Computed values

Crystal	Space group	System	Method	Result
AlWMo2	P2/m	-0.8% biaxial strain in the (100) plane	r²SCAN	longest distance from W to its first shell of neighbours 2.725 Å; strain normal to the (100) plane 0.616 %
WMoSe4 (tungsten molybdenum selenide)	Pmmn, orthorhombic	-4.5% axial strain in the [001] direction	PBE+D3(BJ)	longest distance from W to its first shell of neighbours 2.534 Å; mean transverse strain 0.854 %
NbW2Mo intermetallic	Cmm2, orthorhombic	biaxial ε∥ = -2%, (010) plane	PBEsol	longest distance from W to its first shell of neighbours 3.211 Å; strain normal to the (010) plane 1.785 %
WMo3Te8 (tungsten molybdenum telluride)	Imm2, orthorhombic	at a pressure of 3 GPa	r²SCAN+rVV10	longest distance from W to its first shell of neighbours 2.711 Å; change in volume -6.306 %
WCrGe2Si2	Amm2, orthorhombic	biaxial ε∥ = +1%, (001) plane	PBE	longest distance from W to its first shell of neighbours 2.721 Å; strain normal to the (001) plane -0.430 %
monoclinic tungsten(VI) oxide	P2_1/c, monoclinic	-2% axial strain in the [010] direction	PBEsol	longest distance from W to its first shell of neighbours 2.111 Å; mean transverse strain -0.209 %
NbW3S7Se	Pm, monoclinic	biaxial ε∥ = +2%, (001) plane	PBE+D3(BJ)	longest distance from W to its first shell of neighbours 2.553 Å; strain normal to the (001) plane -0.495 %
WMo intermetallic	Pmmm, orthorhombic	biaxial ε∥ = -1.5%, (100) plane	PBEsol	longest distance from W to its first shell of neighbours 2.708 Å; strain normal to the (100) plane 1.116 %
Nb3W4Mo intermetallic	Cmm2, orthorhombic	biaxial ε∥ = +2%, (001) plane	PBE	longest distance from W to its first shell of neighbours 3.276 Å; strain normal to the (001) plane -1.976 %
CdZnW2O8 (cadmium zinc tungsten oxide)	P2, monoclinic	-0.8% axial strain in the [001] direction	PBE	longest distance from W to its first shell of neighbours 2.121 Å; mean transverse strain 0.374 %
HfWO5 (hafnium tungsten oxide)	Pmn2_1, orthorhombic	at a pressure of 8 GPa	r²SCAN	longest distance from W to its first shell of neighbours 2.097 Å; change in volume -4.063 %
TiWO5 (titanium tungsten oxide)	Pmn2_1, orthorhombic	biaxial ε∥ = -0.5%, (001) plane	PBE	longest distance from W to its first shell of neighbours 2.160 Å; strain normal to the (001) plane 0.420 %
Nb2W3	Fmmm	+1.5% biaxial strain in the (001) plane	PBEsol	longest distance from W to its first shell of neighbours 3.238 Å; strain normal to the (001) plane -1.488 %
HfZrW2P4 (hafnium zirconium tungsten phosphide)	Pmm2, orthorhombic	biaxial ε∥ = -2.25%, (010) plane	r²SCAN	longest distance from W to its first shell of neighbours 2.527 Å; strain normal to the (010) plane 1.945 %
Sb2WO6	Aea2, orthorhombic	biaxial ε∥ = -1%, (001) plane	LDA	longest distance from W to its first shell of neighbours 2.044 Å; strain normal to the (001) plane 0.611 %
W2MoO9 (tungsten molybdenum oxide)	Cmmm, orthorhombic	biaxial ε∥ = +1.6%, (100) plane	PBE	longest distance from W to its first shell of neighbours 1.945 Å; strain normal to the (100) plane -0.467 %